First-principles data

According to HSE06, oxygen vacancy (V_O) close to the interface between amorphous Al2O3 and amorphous In3GaZn2O8 (5.2 Å into the amorphous Al2O3 from interface 1) (remark: one site in one model; shallow levels aren't counted; a nearby site is lower; a lower state of another sort isn't counted; a lower structure may be missing) has a thermodynamically stable charge state for all Fermi levels in the gap of amorphous In3GaZn2O8 of 2 e.